Simulation summary

[r2SCAN+rVV10] Ag adatom on a free-standing 1T-SnS2 monolayer with a nearest-neighbour S divacancy across the layer, one vacancy in the top and one in the bottom face, at its deepest site: distance from the sheet's mid-plane = 1.18 Å, Bader charge of Ag = 0.19 e, Hirshfeld moment of Ag = 0.06 μB, net spin moment = 1 μB, shortest Ag-S distance = 2.59 Å, shortest Ag-Sn distance = 2.86 Å
[rev-vdW-DF2] a-SiO2 surface at a coverage of 4.1 OH/nm², band of the antisymmetric N-C stretch of CH3 bonded to N (mixed with the rock of CH3 bonded to N; one mode per cell) at the reacting site after the step O-H* + O-Hf(C5H5)(NMe2)2* → (O)2Hf(C5H5)(NMe2)* + HNMe2 (earlier: HfCp(NMe2)3 binds at O-H and loses NMe2 as HNMe2), 1.5 nm² cell (remark: not checked against measurements; one small patch, and a learned potential made the glass; the product may have lower forms): infrared intensity (per cell, field normal to the surface) = 0.2 km/mol
[CCSD(T)//ωB97X-D3(BJ)] gas-phase dissociative ionization e⁻ + SiH(NMe2)2 → Si(NMe2)2 + H⁺ + 2 e⁻ (remark: not checked against measurements): thermochemical threshold energy at 0 K = 15.42 eV
[r2SCAN+rVV10] short-circuited SrRuO3/PbTiO3/SrRuO3 (001) capacitor with a tetragonal P4mm film and RuO2-terminated electrodes, 17 cation planes thick, ending in PbO, at -3% biaxial strain, cubic perovskite SrRuO3 strained to fit the film, abrupt single-domain model, planes counted from the interface that the polarization points away from (remark: not checked against measurements): density of states at the Fermi level in cation plane 1 = 0.11 per eV per cation, density of states at the Fermi level in cation plane 2 = 0.012 per eV per cation, density of states at the Fermi level in cation plane 3 = 0.0014 per eV per cation, density of states at the Fermi level in cation plane 4 = 0.00018 per eV per cation, density of states at the Fermi level in cation plane 5 = 1.1e-05 per eV per cation, density of states at the Fermi level in cation plane 6 = 2.3e-06 per eV per cation
[ωB97M-V//ωB97X-D3(BJ)] gaseous ZrEt4, name: tetraethylzirconium: Zr 4d share of the extra electron's orbital in the relaxed anion = 80 %, Zr 5s share of the extra electron's orbital in the relaxed anion = 10 %, H 1s share of the extra electron's orbital in the relaxed anion = 5 %, root-mean-square radius of the extra electron's orbital in the relaxed anion = 1.9 Å
[DFT-r2SCAN] amorphous In-Ga-Zn oxide (In:Ga:Zn = 2:1:1), O atom (bonded to 1 Ga and 3 Zn; 2.84 Å from the defect) at an O vacancy (charge 0; the missing O was bonded to 2 Ga and 1 Zn; nearest metals Zn at 1.5 Å, Ga at 1.6 Å, Ga at 2.3 Å, Ga at 2.5 Å and Ga at 3.4 Å) (remark: such values missed their lab check; a learned potential made the glass): quadrupole coupling C_Q of ¹⁷O = -2.81 MHz, field-gradient asymmetry η = 0.51
[LC-ωPBE-D3(BJ)/SMD//B3LYP-D4] Ti-O bond breaking by HCl(aq) in TiO2 modeled as a TiF3-OTi(OH)3 cluster, 3 further explicit waters, etchant at 1 mol/L, its parts already together, a path on which the metal first binds the new group (remark: this method missed its lab check; the change with temperature is unreliable; the metal has fewer neighbors than in many solids, so may react far more easily than its film; the metal may hold too few waters; ωB97M-V's barriers on metals are below measured ones; forms with a further bridge, which can be much lower, were left out): log10 of the Eyring rate per bond in s⁻¹ (80 °C, 1 mol/L of preassociated etchant) = 4.7
[DFT (LDA)] rutile TiO2 with 1 Al for Ti and 1 Ta for Ti in 8 formula units, lowest arrangement found, (110) film clamped to the lattice of SnO2, space group Cm, the ideal rutile cell's axes a ≤ b (remark: not checked against measurements; functionals give different space groups; for one orientation of the dopants): lattice constant a = 4.567 Å, lattice constant b = 4.567 Å, lattice constant c = 3.192 Å, volume per formula unit = 33.19 Å³, largest deviation of a cell angle from 90° = 4.4 degrees
[DFT-r2SCAN] amorphous In-Ga-Zn oxide (In:Ga:Zn = 3:1:2), O atom (bonded to 2 In, 1 Ga and 1 Zn at 1.92 to 2.31 Å), defect-free, quenched sample 4 (remark: such values missed their lab check; a learned potential made the glass; the sign means little, as η is near 1): quadrupole coupling C_Q of ¹⁷O = 2.61 MHz, field-gradient asymmetry η = 0.95
[PBEsol ΔSCF on r2SCAN+rVV10 geometries] clean amorphous InGaZnO4, surface Zn atom (bonded to 3 O, and to Cl of the adsorbate; 1.7 Å below the adsorbate-free surface's top heavy atom) beside intact adsorbed AlCl3, coverage 0.86 per nm² (remark: its lab check passed, but had no case like this; one small patch, and a learned potential made the glass): core-level Zn 2p3/2 binding-energy shift (relative to the substrate's own line) = 0.52 eV
[PBEsol on r2SCAN+rVV10 geometries] perovskite BaTiO3 with 4 Hf for Ti in 8 formula units, one quasi-random cell, stress-free, space group Cc, pseudocubic axes a ≤ b ≤ c (remark: not checked against measurements): mean Born effective charge of Hf along a = 6.26 e, mean Born effective charge of Hf along b = 6.23 e, mean Born effective charge of Hf along c = 6.23 e, mean Born effective charge of O along a = -2.94 e, mean Born effective charge of O along b = -2.92 e, mean Born effective charge of O along c = -2.92 e
[PBEsol on HSE06 geometries] monoclinic Ga2O3, oxygen interstitial, charge -1, spin 1/2, about Ci symmetry, nucleus: Ga with 6 O at 1.93 to 2.15 Å, 2.53 Å from the atom with the most spin, mean of 2 alike (remark: this charge is never the stable one): quadrupole coupling eQVzz/h of ⁶⁹Ga = 19.4 MHz, net spin on the atom (in its Voronoi cell) = -0.003 electrons
[rev-vdW-DF2] elementary step CH2C(O)CHC(CH)O* + O* → CH2C(O)CHC(C)O* + OH* on Co(0001) (remark: not checked against measurements): reaction energy (each species adsorbed separately) = 0.38 eV
[optB88-vdW//rev-vdW-DF2] the reaction Ir(MeCp)(cod)* → Ir(cyclo[CCH2CH2CHCHCH2CH2CH])(MeCp)* + H* on Ir(111) precovered with 5.6 NH per nm², 1.61 nm² cell, cod: 1,5-cyclooctadiene (remark: the same calculation in rev-vdW-DF2 missed its lab check on clean surfaces' barriers; the layer has a lower arrangement that the search missed; the search may have missed a lower arrangement of the layer): activation barrier from the adsorbed reactant = 1.23 eV
[ωB97M-V/SMD//B3LYP-D4] fourth transition state in the aqueous cleavage of the Si-Si bond of SiHF2-SiH3 (a cluster model of silicon) by F⁻, 3 further explicit waters, etchant at 1 mol/L, associative path; at this point: 2 H transfers: intrinsic atomic orbital charge on the central Si = 1.79 e, intrinsic atomic orbital charge on the leaving Si = -0.22 e
[r2SCAN-D4//ωB97X-D3(BJ)] gas-phase dissociation HfCp(NH2)3 → Hf(NH2)3 + Cp (remark: not checked against measurements): bond dissociation energy at 0 K = 4.11 eV